Simulation summary

At the DFT-PBEsol level, Ba2PbSb2 (Cmc21) shows an enthalpy of formation of -0.77 eV/atom.

At the SevenNet-l3i5 (machine-learned potential) level, SrCaCd4Bi4 (P2/m) shows an enthalpy of formation of -0.35 eV/atom.

According to DFT-PBE, ordered Cs0.5Li0.5TaO3 (Fm-3m, #225) has an enthalpy of formation of -2.43 eV/atom.

According to PBE+D3(BJ), TiSnSe2Te2 (Pm, #6) has an enthalpy of formation of -0.53 eV/atom.

According to DFT-PBEsol, InGaAsP (Pmm2) has an enthalpy of formation of -0.25 eV/atom.

At the SevenNet-l3i5 (machine-learned potential) level, PtPdNi2Si4 (Pm) shows an enthalpy of formation of -0.57 eV/atom.

According to WC, CaHfO2F2 (R3m, #160) has an enthalpy of formation of -3.77 eV/atom.

According to PET-OMAD-S (machine-learned potential), ZrMo5N6 (C2/m) has an enthalpy of formation of -0.76 eV/atom.